DFT results

When C₈Nb₁₀ScTa₅ in P3m1, #156 (middle pair) is calculated with DFT (PBEsol), the electronic DOS in a window of about ±0.4 eV centered on the Fermi energy is 0.526 states/eV per atom.